compound	space group	case	theory	remark	result
a-SiO2 (4.1 OH/nm²)	-	O atom (in C12H28HfO4; bonded to C and Hf; O-C 1.41 Å, O-Hf 1.94 Å) of reacted Hf(OiPr)4 (split into C9H21HfO3 (on O) and C3H7O (on Si)), adsorption density 0.34 nm⁻²	PBEsol ΔSCF on r²SCAN+rVV10 geometries	not checked against measurements; one small patch, and a learned potential made the glass; the surface is metastable, as it has a lower form; other products may be lower	core-level O 1s binding-energy shift (relative to O bonded to C and Hf in gaseous Hf(OiPr)4) -0.70 eV
Ti(0001) (clean surface)	-	O atom (bonded to 6 Ti of the surface) of reacted Mo(CO)6 (split into C4MoO4 (on Ti), C (on Ti), O (on Ti) and CO (on Ti)), adsorption density 0.84 nm⁻²	r²SCAN ΔSCF on r²SCAN+rVV10 geometries	not checked against measurements; other products may be lower	core-level shift (CLS) of O 1s, after addition of the surface's pre-adsorption work function, with respect to O bound to C in the free hexacarbonylmolybdenum(0) molecule -3.39 eV; initial-state part of the O 1s shift (relative to O bonded to C in gaseous hexacarbonylmolybdenum, after adding the adsorbate-free surface's work function) -0.51 eV; final-state (screening) part of the O 1s shift (relative to O bonded to C in gaseous hexacarbonylmolybdenum, after adding the adsorbate-free surface's work function) -2.88 eV
Al2O3 film on the GaN(0001) substrate	-	O atom (bonded to 3 Al at 1.82 to 1.88 Å; 4.3 Å from the defect's centre; 4.4 Å into the amorphous Al2O3 from the interface at the N face (000-1) of GaN) at interstitial H (charge +1; 2.6 Å into the amorphous Al2O3 from the interface at the Ga face (0001) of GaN) in a stack	PBEsol ΔSCF on HSE06 geometries	atoms' shifts narrowly missed their lab check; one small model of the interface; the glass has partly ordered	core-level shift (CLS) of O 1s from its mean binding energy inside the pristine (defect-free) amorphous Al2O3 0.25 eV; O 1s initial-state shift with respect to the average binding energy in the interior of the amorphous Al2O3 without the defect 0.39 eV; O 1s binding energy shift arising from final-state effects, relative to the average line inside the amorphous Al2O3 in the absence of the defect -0.14 eV
amorphous In-Ga-Zn oxide (In:Ga:Zn = 1:4:1)	-	O atom (neighbours Ga at 1.82 Å (which has 3 O), Ga at 1.86 Å (5 O), Zn at 2.02 Å (5 O); 2.86 Å from the defect) at interstitial H (charge -1; as H on metal; nearest metals Ga at 1.6 Å, Zn at 1.8 Å, Ga at 2.8 Å, Ga at 2.9 Å and In at 3.1 Å)	LAK ΔSCF on r²SCAN geometries	not checked against measurements; a learned potential made the glass; usually not the lowest form at this charge; includes a lasting rearrangement of the glass; without the cell's charged background, about 0.2 eV higher per unit of positive charge	ΔEB(O 1s) with respect to the pristine-film O average -0.57 eV
amorphous In-Ga-Zn-O (In:Ga:Zn = 2:1:2)	-	O atom (of a hydroxyl; neighbours Zn at 1.97 Å (which has 4 O), In at 2.10 Å (5 O); H at 0.974 Å; 0.97 Å from the defect) at an O vacancy holding two H (charge +2; as one H on metal and a hydroxyl; the missing O was bonded to 3 In and 1 Zn; nearest metals Zn at 1.9 Å, In at 2.1 Å, In at 2.2 Å, Ga at 3.7 Å and In at 3.8 Å)	HSE06 ΔSCF on r²SCAN geometries	a learned potential made the glass; without the cell's charged background, about 0.2 eV higher per unit of positive charge	ΔEB(O 1s) with respect to the pristine-film O average 1.93 eV
hexagonal La2O3	-	nearest-neighbor H_i–Zr_La pair, charge 0, on the O site with 4 La at 2.37 to 2.45 Å, atom: O with 4 La at 2.31 to 2.58 Å and 3 O at 2.85 to 2.88 Å, part of the defect	PBEsol ΔSCF on r²SCAN geometries	such values missed their lab check	O 1s XPS chemical shift vs. the mean of all oxygen sites in the defect-free crystal -0.15 eV
α-Al2O3	R-3c	nearest-neighbor Y_Al–Si_Al pair, charge -1, atom: O with 2 Al at 1.73 to 1.74 Å and 1 Y at 2.15 Å, 2.1 Å from the defect	r²SCAN ΔSCF	such values missed their lab check	O 1s core-level binding energy shift from the defect-free crystal -2.22 eV; initial-state component of the oxygen 1s XPS chemical shift, referenced to the defect-free host -1.99 eV; final-state contribution to the O 1s core-level shift relative to the perfect crystal -0.23 eV
monoclinic ZrO2	-	nearest-neighbor H_i–La_Zr pair, charge 0, atom: O with 1 H at 0.98 Å, 2 Zr at 2.20 Å, 1 La at 2.46 Å and 1 O at 2.55 Å, 1.0 Å from the defect	r²SCAN ΔSCF	such values missed their lab check	O 1s core-level shift relative to the same site in the perfect crystal 1.80 eV; O 1s XPS chemical shift vs. the mean of all oxygen sites in the defect-free crystal 1.58 eV; initial-state term of ΔEB(O 1s) (defective minus perfect crystal, same site) 1.06 eV; final-state contribution to the O 1s core-level shift relative to the same site in the perfect crystal 0.74 eV
amorphous In-Ga-Zn oxide (In:Ga:Zn = 3:1:1)	-	O atom (neighbours In at 2.03 Å (which has 5 O), In at 2.04 Å (5 O), In at 2.16 Å (6 O); 3.88 Å from the defect) at an O vacancy (charge 0; the missing O was bonded to 1 In and 2 Ga; nearest metals In at 1.4 Å, Ga at 1.8 Å, Ga at 2.3 Å, In at 3.5 Å and In at 3.5 Å)	LAK ΔSCF on r²SCAN geometries	not checked against measurements; a learned potential made the glass; it may ionize in a larger cell	ΔEB(O 1s) with respect to the pristine-film O average -0.63 eV
Al2O3 on InGaZn4O7 (both amorphous)	-	O atom (bonded to 1 H at 0.97 Å, 2 Al at 1.90 to 1.92 Å and 1 Zn at 2.22 Å; bonded to the added H; 0.4 Å into the amorphous Al2O3 from the interface) at N on O's site with added H (charge +5; spin moment 1 μB; 1.1 Å into the amorphous InGaZn4O7 from the interface) in a stack	r²SCAN ΔSCF on HSE06 geometries	atoms' shifts narrowly missed their lab check; one small model of the interface; the mean of any spin-split line; includes a wider rearrangement of the stack; atoms move off their sites	core-level shift (CLS) of O 1s from its mean binding energy inside the pristine (defect-free) amorphous Al2O3 2.57 eV
a-InZnO (In:Zn = 5:1)	-	O atom (neighbours Zn at 1.93 Å (which has 4 O), In at 2.07 Å (6 O), In at 2.10 Å (5 O)), melt-quench model no. 6, without defects	LAK ΔSCF on r²SCAN geometries	not checked against measurements; a learned potential made the glass	ΔEB(O 1s) with respect to the pristine-film O average -0.22 eV
anatase TiO2(001) hydroxylated to 4.7 terminal OH groups/nm²	-	O atom (in C11H19O2Ti; bonded to C and Ti) of the adsorbed product of the step O-Ti(C5Me5)(OMe)2* + H2O → O-Ti(C5Me5)(OH)(OMe)* + MeOH (earlier: Ti(C5Me5)(OMe)3 binds at O-H and loses OMe as MeOH), adsorption density 0.78 nm⁻²	r²SCAN ΔSCF on r²SCAN+rVV10 geometries	not checked against measurements; the real surface's full reconstruction is left out; the product may have lower forms	core-level O 1s binding-energy shift (relative to O bonded to C and Ti in gaseous Ti(C5Me5)(OMe)3) 0.71 eV; initial-state part of the O 1s shift (relative to O bonded to C and Ti in gaseous Ti(C5Me5)(OMe)3) 1.89 eV; final-state (screening) part of the O 1s shift (relative to O bonded to C and Ti in gaseous Ti(C5Me5)(OMe)3) -1.18 eV
Al2O3 on InGaZnO4 (both amorphous)	-	O atom (bonded to 2 Al at 1.76 to 1.82 Å and 1 Ga at 1.96 Å; 0.9 Å into the amorphous Al2O3 from the interface) in a stack	HSE06 ΔSCF	atoms' shifts narrowly missed their lab check; one small model of the interface	EB − ⟨EB⟩ for O 1s (average taken inside the amorphous Al2O3) -0.55 eV
SiO2 on Si(001) under 1.5% biaxial compression	-	O atom (bonded to 2 Si at 1.61 to 1.67 Å with an angle of 135°; 3.3 Å from the defect's centre; 0.8 Å into the amorphous SiO2 from the interface) at a Si dangling bond (backed by three Si) (charge -1; 0.5 Å into the Si from the interface) in a stack	r²SCAN ΔSCF on HSE06 geometries	atoms' shifts narrowly missed their lab check; one small model of the interface	core-level shift (CLS) of O 1s from its mean binding energy inside the pristine (defect-free) amorphous SiO2 -1.71 eV
HfO2 on In2O3 (both amorphous)	-	O atom (bonded to 1 N at 1.38 Å, 1 Hf at 2.16 Å and 1 In at 2.32 Å; bonded to the added N; 0.9 Å into the amorphous In2O3 from the interface) at an O vacancy with added N (charge +4; spin moment 1 μB; 0.3 Å into the amorphous In2O3 from the interface) in a stack	HSE06 ΔSCF	atoms' shifts narrowly missed their lab check; one small model of the interface; the mean of any spin-split line; includes a wider rearrangement of the stack; atoms move off their sites	XPS binding-energy shift of O 1s from the same atom's defect-free value 3.40 eV
MgO	Fm-3m	Co on Mg's site, charge +1, atom: O with 1 Co at 1.99 Å and 5 Mg at 2.10 to 2.25 Å, 2.0 Å from the defect	PBEsol ΔSCF on r²SCAN geometries	such values missed their lab check; the ground state's spin is unsure	O 1s core-level binding energy shift from the defect-free crystal 0.61 eV